Calculated properties

Task: estimate the RPBE//rev-vdW-DF2 result for the reaction CCHCH(O)CHCC* + O* → CCHCH(O)CCC* + OH* on Ru(10-11) (remark: the barrier may be too low, as DFT didn't follow the whole path).
Answer: activation energy Ea (reference: reactants adsorbed separately) 1.81 eV

Q: What does rev-vdW-DF2 give for the surface reaction SiH4(ads) + Br(ads) → SiH3(ads) + HBr(ads) on Mo(110) bearing 6.2 preadsorbed Br per nm² (simulation cell of 1.12 nm² in the surface plane) (remark: this method missed its lab check on clean surfaces' barriers; an adsorbed state may be short-lived; it may split as it lands; the barrier may be too high, as the path starts above the reactants' lowest state; only an estimate, as no saddle converged; further bonds break past the saddle)?
A: The activation energy Ea (reference: reactants adsorbed separately) is 2.24 eV.